DFT results

* a-InGaZnO₄ at a low density of 5.24 g/cm³, O atom (neighbours Ga at 1.84 Å (which has 4 O), Ga at 1.96 Å (5 O), In at 2.11 Å (5 O); 2.43 Å from the defect) at an O vacancy (charge +2; the missing O was bonded to 1 In, 1 Ga and 1 Zn; nearest metals In at 2.5 Å, Zn at 2.7 Å, Ga at 2.8 Å, Zn at 3.0 Å and In at 3.1 Å): r²SCAN ΔSCF (remark: not checked against measurements; a learned potential made the glass; without the cell's charged background, about 0.2 eV higher per unit of positive charge) O 1s core-level binding energy shift relative to the O average in the defect-free film 0.84 eV